Y$_2$HfN$_3$ [I4/mmm]
functional: DFT (r2SCAN)
resistivity from phonons at 300 K (in the basal plane): 18.44 μΩ cm
resistivity from phonons at 300 K (along c): 16.85 μΩ cm
electron-phonon coupling constant λ: 0.439
electrons' mean free path at 300 K: 9.512 nm

Cs2MnCl5Br [I4mm]
functional: hybrid DFT (HSE06)
energy of formation: -1.52 eV/atom

In4GaAs5 [Imm2]
functional: PET-OMAD-S (machine-learned potential)
volume: 27.1 Å³/atom

Ti$_2$CSi MAX phase, ε$_{biax}$ = +0.5% in the (0001) plane
functional: PET-MAD-S 1.6 (machine-learned potential)
remark: without LO-TO splitting
top optical phonon: 586 cm-1

Al$_4$P$_2$AsSb [Pmm2], at 1 GPa
functional: PBE0-1/3
calculated smallest direct gap: 2.447 eV

SnHfS$_4$ [R3m]
functional: DFT-LDA
volume: 20.6 Å³/atom

Cd$_3$BeSeTe$_3$ [Pmm2], lattice parameters set to Hg$_3$BeSeTe$_3$ values
functional: DFT (r2SCAN)
lowest optical phonon at the zone centre (negative if imaginary): 37.66 cm⁻¹

orthorhombic palladium monosilicide, under uniaxial strain of -3.6% in the [001] direction
functional: PET-OMat-S (machine-learned potential)
remark: without LO-TO splitting
top optical phonon: 374 cm-1

In2Ga2P3Sb [Cmm2]
functional: hybrid DFT (HSE06)
calculated band gap: 0.75 eV

BaSrCa$_2$Sb$_2$O [I4mm]
functional: BLYP
lowest optical phonon at the zone centre (negative if imaginary): 61.29 cm⁻¹

GaAl$_2$Bi$_3$ [Pmn2$_1$]
functional: DFT (PBEsol)
bulk modulus: 43 GPa

NbW$_2$C$_2$N [Amm2]
functional: vdW-DF-cx
calculated band gap: 0.00 eV